| compound | system | method | remark | result |
|---|---|---|---|---|
| CHCHCCO/Cu(111) | - | rev-vdW-DF2 | this method missed its lab check | formation energy (against CH4(g), H2O(g) and H2(g)) 6.59 eV |
| F occupying the oxygen site in a-InGaZnO4 | nearest neighbors of the original O atom: Ga (1.90 Å), Zn (2.13 Å), In (2.18 Å), In (2.25 Å), EF = EC, vs. ½F2 and ½O2 | HSE06 (relaxed in HSE06) | a learned potential made the glass; not checked against measurements; one site in one model | formation energy (charge +1) -0.70 eV; formation energy (charge -1) 0.34 eV |
| SiClN(CH3)2 adsorbed on Ru/Si-terminated CsCl-type RuSi(110) | - | rev-vdW-DF2 | this method missed its lab check | formation energy (against CH4(g), NH3(g), SiH4(g), HCl(g) and H2(g)) -0.99 eV |
| Al(CH3)2 on the Al-terminated (110) surface of Al3Ta | - | rev-vdW-DF2 | this method missed its lab check | formation energy (against Al(s), CH4(g) and H2(g)) 0.68 eV |
| extra H atom at an interstitial site near the amorphous Al2O3/amorphous InGa3Zn2O8 interface | depth of 4.0 Å in amorphous InGa3Zn2O8 from interface 1, 1 O neighbor(s) in charge state +1, 1 Ga and 1 Zn neighbor(s) in charge state -1, EF = E_VBM of a-InGa3Zn2O8, referenced to molecular H2 | HISS | one site in one model; not checked against measurements | formation energy (charge +1) -3.86 eV |
| O* on Ir(111) with 9.7 pre-adsorbed O* per nm² | 1.03 nm² surface supercell | r²SCAN+rVV10//rev-vdW-DF2 | the same calculation in rev-vdW-DF2 missed its lab check on clean surfaces; the search may have missed a lower arrangement of the layer | formation energy (against H2O(g) and H2(g)) 1.52 eV; change in adsorption energy from the clean surface (positive if weaker) 1.09 eV |
| N_O in amorphous In-Ga-Zn-O (In:Ga:Zn = 2:1:1) | O site originally coordinated by two Ga (1.86, 1.90 Å) and one In (2.05 Å), Fermi level at the CBM, referenced to ½N2 and ½O2 | HSE | a learned potential made the glass; not checked against measurements, and a related check on crystals missed; a single hole may be bound too weakly; one site in one model | formation energy (charge 0) 4.37 eV |
| CCHCHCHCHCC/Ru(10-15) | - | RPBE//rev-vdW-DF2 | the same calculation in rev-vdW-DF2 missed its lab check | formation energy (against CH4(g) and H2(g)) 8.31 eV |
| interstitial O in amorphous In-Ga-Zn oxide (In:Ga:Zn = 1:1:4) | at a site where it rests at charge 0 as a peroxide ion, with O bonded to Zn at 2.00 Å, In at 2.23 Å, and O bonded to Zn at 1.97 Å, Zn at 1.98 Å, Fermi level at the conduction band minimum, against ½O2 | HSE06 (relaxed in HSE06) | a learned potential made the glass; not checked against measurements, and a related check on crystals missed; one site in one model; includes a lasting rearrangement of the glass; a lower form of another sort isn't counted | formation energy (charge -1) 0.03 eV |
| OSiO adsorbed on Si-terminated IrSi(011) (axes b < a < c) | - | RPBE//rev-vdW-DF2 | the same calculation in rev-vdW-DF2 missed its lab check | formation energy (against H2O(g), SiH4(g) and H2(g)) -2.04 eV |
| CCHCHC* on Al-terminated θ-CuAl2(001) | - | rev-vdW-DF2 | this method missed its lab check | formation energy (against CH4(g) and H2(g)) 5.39 eV |
| OH adsorbed on Rh(111) precovered with 1.9 acac per nm² | 1.57 nm² cell, acac: acetylacetonate | optB88-vdW//rev-vdW-DF2 | the same calculation in rev-vdW-DF2 missed its lab check on clean surfaces | formation energy (against H2O(g) and H2(g)) -0.21 eV |